First-principles data

- an adatom of W on free-standing monolayer 2H-MoTe2: r2SCAN+rVV10 (remark: the same atoms are lower as another defect; not checked against measurements) binding energy of the free neutral atom to the sheet (positive if bound) 1.65 eV
- F adatom on free-standing monolayer 2H-MoS2: rev-vdW-DF2 (remark: not checked against measurements) binding energy of the free neutral atom to the sheet (positive if bound) 1.73 eV
- W interstitial within a freestanding 2H-WS2 monolayer: rev-vdW-DF2 (remark: the same atoms are lower as another defect; not checked against measurements) binding energy of the free neutral atom to the sheet (positive if bound) 3.21 eV
- F adatom on free-standing monolayer 2H-WSe2: rev-vdW-DF2 (remark: not checked against measurements) binding energy of the free neutral atom to the sheet (positive if bound) 1.92 eV